crystal & symmetry & system & theory & result \\
\hline
InHf$_{2}$B$_{2}$(110) slab & Cmmm & 6.1 Å thin film & HSE06 & calculated VBM–CBM gap 0.0 eV \\
AgPd$_{2}$B & R3m & neutral nitrogen interstitial, 28-atom supercell, referenced to the pure elements & r²SCAN & formation energy 1.4 eV \\
AsP$_{3}$ & R3 & - & LDA & bulk modulus 48 GPa \\
CoPS (cobalt phosphosulfide) & Pmn2$_{1}$ & - & PET-OMat-S (machine-learned potential) & bulk modulus 145 GPa \\